DFT results

La2InSe4Cl in Pbam, gap: HSE06, wavelength: 589, thickness: 500; r²SCAN+rVV10 with independent particles and HSE06's gap; electronic permittivity by independent particles 8.21